First-principles data

Mn3Co [No. 71] by r2SCAN+SOC → magnetic anisotropy constant 0.75 MJ/m³, magnetic anisotropy energy 0.060 meV per magnetic atom